{"formula": "CdSiAsP", "sg": "I2_12_12_1, orthorhombic", "xc": "r2SCAN meta-GGA", "computed minimum direct energy gap [eV]": 1.50}
{"formula": "Ba3ZnAl4", "sg": "Pmmn", "case": "(010) surface", "xc": "r2SCAN meta-GGA", "specific surface energy [J m⁻²]": 0.52}
{"formula": "CaWO4", "sg": "I41/a", "xc": "HSE06 hybrid DFT", "computed energy band gap [eV]": 5.69}
{"formula": "Sc3Sb2S", "sg": "P-3m1, trigonal", "xc": "r2SCAN+rVV10", "volume [A^3/atom]": 22.4}
{"formula": "GaAlSe3", "sg": "Cc", "xc": "HSE06 hybrid DFT", "computed energy band gap [eV]": 2.48}
{"formula": "Ba3Sc4O9", "sg": "R-3", "case": "start: r²SCAN, carriers: holes", "xc": "G₀W₀@r2SCAN, with spin-orbit coupling where it matters, averaged at 300 K, over all directions", "G₀W₀ mean hole effective mass m_h* [m_e]": 1.79}
{"formula": "Cd2Mg2TeSe3", "sg": "Cm, monoclinic", "xc": "r2SCAN+rVV10", "volume [A^3/atom]": 28.7}
{"formula": "sodium lithium indium phosphide (Na2LiInP2)", "sg": "Ibam, orthorhombic", "xc": "HSE06 hybrid DFT", "remark": "without LO-TO splitting", "ω_max(Γ) [cm^-1]": 399}